First-principles data

Formula, Space group, System, Functional, Remark, Result
BaMg2As2, P-3m1, on the lattice of BaMg2P2, DFT (r2SCAN), -, computed energy gap 1.37 eV
BaSiCl5F, I4mm, -, AM05, doubtful, directionally averaged hole effective mass (harmonic mean) 2.507 m_e
AlV, P2_1/m, -, SCAN+rVV10, -, N(E) within ~0.2 eV of E_F 0.584 states/eV per atom; ⟨v_F⟩ 3.034 10⁵ m/s
Ga2InMn2, Cmmm, -, hybrid DFT (HSE06), not the ground state; doubtful: it relaxed to a cell whose proportions differ from the given one's by over 8%, atomic volume 18.2 Å³ per atom